Calculated properties

We ran r²SCAN+rVV10 on PuBr2Cl6 (C2/c) and found that its centroid of the occupied Cl 3p PDOS (E_VBM = 0) is -2.50 eV.
When Na2CuHgBr6 (P1, triclinic) is calculated with r²SCAN+U+rVV10, the minimum copper–bromine bond distance d_min is 2.43 Å, the minimum mercury–bromine bond distance d_min is 2.51 Å and the minimum sodium–bromine bond distance d_min is 2.85 Å.
We ran DFT-r2SCAN on ZrCo5B2 (Immm, orthorhombic) and found that its lightness (L*) is 81, its CIE a* is 0.00, its b* value is 0.00 and its CIELAB chroma C* is 1.
We ran DFT-r2SCAN on Y2PdZn (P4/mmm, tetragonal) and found that its Bader partial charge averaged over Y sites is 1.57 e, its Bader partial charge averaged over Pd sites is -1.83 e and its Bader partial charge averaged over Zn sites is -1.30 e.
We ran DFT-r2SCAN on La3Pd20Ge6 (Fm-3m) and found that its real relative permittivity (n² − k²) at 633 nm is -2.2 and its imaginary part of the dielectric function at 633 nm is 14.
When SrCaSb2As2 (Pm, monoclinic) is calculated with r²SCAN+rVV10, the spectral width of the indefinite-permittivity range is 0.14 eV and the ⟨ε2^inter⟩ (800–2500 nm) is 33.
When CsPaN2 (R-3m, rhombohedral) is calculated with r²SCAN with spin–orbit coupling, the VB spin splitting is 0.00 meV, the linear spin-splitting coefficient for holes is 0.00 eV Å, the conduction-electron spin splitting is 0.00 meV and the conduction band spin splitting parameter αc is 0.00 eV Å.
We ran r²SCAN+U on K2SrCu(NO2)6 (potassium strontium hexanitrocuprate(II)) (Fmmm, orthorhombic) and found that its convex hull distance ΔE_hull is 139 meV atom⁻¹ and its ρ is 2.84 g/cm3.
When Sr2CoNpO6 (P21/c) is calculated with r²SCAN+U, the calculated direct gap Eg^dir is 2.31 eV and the calculated electronic band gap Eg with SOC included is 1.95 eV.
We ran DFT-r2SCAN on BaCa4Cu2N4 (P4/ncc) and found that its convex hull distance ΔE_hull is 0.0 meV atom⁻¹, its cohesive energy per atom is 4.16 eV/atom and its ρ is 3.80 g/cm3.
We ran r²SCAN+rVV10 on GaBi (gallium bismide) (Fmmm, orthorhombic) and found that its second-order elastic constant C11 is 60.9 GPa, its second-order elastic constant C12 is 59.5 GPa, its second-order elastic constant C13 is 40.9 GPa, its second-order elastic constant C22 is 62.8 GPa, its second-order elastic constant C23 is 39.8 GPa and its second-order elastic constant C33 is 78.7 GPa.
When Li3YBr6 (lithium yttrium bromide) (C2, monoclinic) is calculated with r²SCAN+rVV10, the Vzz(Y) is 1.25 ×10²¹ V/m² and the (Vxx − Vyy)/Vzz at the Y site is 0.42.